Calculated properties

Q: What does r2SCAN-L give for triclinic InPSSe3 in P1, triclinic?
A: The mean electron effective mass is 0.93 m_e.